Calculated properties

r2SCAN+rVV10 predicts that the (110) surface of half-Heusler TiRhSb (space group F-43m) has an ionization potential (IP) of 4.4 eV. r2SCAN gives a (010)-oriented surface of orthorhombic potassium copper niobium selenide (KCu2NbSe4) (space group Ama2, No. 40) an ionization potential (IP) of 4.6 eV.